Q: What does vdW-DF3-opt1 give for S in Cmcm, orthorhombic (at 8 gigapascals) (remark: without LO-TO splitting)?
A: The highest zone-center phonon frequency is 725 cm-1.
As measured, S (orthorhombic (rhombic), Fddd) at ambient pressure has a highest zone-centre phonon of 477 cm⁻¹ (100 K, Raman-active Ag internal mode, Raman scattering).

Q: What does r2SCAN+D3(BJ) give for TaWS3Te in P3m1, trigonal (+1% strain applied along the [1-100] axis)?
A: The volume is 20.4 Å³/atom.